α-Al2O3 (space group R-3c), Ga on Al's site next to Mg on Al's site, charge +2, spin 3/2, about C1 symmetry, nucleus: Mg with 6 O at 1.89 to 2.22 Å, part of the defect, 3.25 Å from the atom with the most spin; HSE06 (remark: the isotropic part lacks core polarization); ²⁵Mg isotropic hyperfine coupling constant: 0.04 MHz; axial component b of the ²⁵Mg hyperfine tensor (A<sub>∥</sub> = A<sub>iso</sub> + 2b): -0.07 MHz